DFT results

Ca2Ag3Au5P4 [Pm]
functional: HSE06
density of electronic states g(E) within roughly 0.4 eV on either side of the Fermi level: 0.127 states/eV per atom